First-principles data

Compound  Symmetry  System  Theory  Remark  E_surf [J m-2]
orthorhombic perovskite sodium iron trifluoride  -  (100) face, 11.3 Å slab  HSE06  -  0.46
Ir2LaGeSi  I4mm  (100) face, 12.4 Å slab  r²SCAN+SOC  doubtful: it includes the strain energy of another functional's geometry  1.60
Ga3BN3P  P3m1  (11-20) surface, 4.8 Å film  r2SCAN  -  1.61
Mn3NaO6  C2/m  (010) face, 4.2 Å slab  r²SCAN+rVV10  doubtful: it includes the strain energy of another functional's geometry  1.49
Ni5Fe2  C2/c  (001) face, 12.7 Å slab  HSE12s  doubtful: it includes the strain energy of another functional's geometry  1.46
Ni3IrB2  C2/m  (001) face, 12.0 Å slab  HSE06  doubtful: it includes the strain energy of another functional's geometry  2.03
Ga6Mn5  Immm  (001) face, 5.9 Å slab  HSE06  doubtful: it includes the strain energy of another functional's geometry  0.69
CuAg3  R-3m  (10-10) face, 8.1 Å slab  EAM (force field)  -  0.99
Cu4NiCo  P3m1  (11-20) face, 7.5 Å slab  PBEsol  -  2.21
Y6AsSe5  C2/m  (010) face, 18.1 Å slab  WC  doubtful: it includes the strain energy of another functional's geometry  1.01
AlHf2  I4/mcm  (100) face, 10.1 Å slab  HSE06  doubtful: it includes the strain energy of another functional's geometry  2.20
SnCu3  Pm-3m  (111) face, 11.0 Å slab  PBEsol  -  0.90
InNi2Y  P6_3/mmc  (10-10) face, 3.8 Å slab  HSE12s  doubtful: it includes the strain energy of another functional's geometry  1.62
SnFrAs  P6_3mc  (10-10) face, 7.3 Å slab  BEEF-vdW  doubtful: it includes the strain energy of another functional's geometry  0.38
L12 Cu3Au  -  (311) face, 4.5 Å slab  vdW-DF3-opt2  doubtful: it includes the strain energy of another functional's geometry  1.63
InTe  I4/mcm  (101) surface, 8.1 Å film  MACE-MPA-0 (machine-learned potential)  -  0.30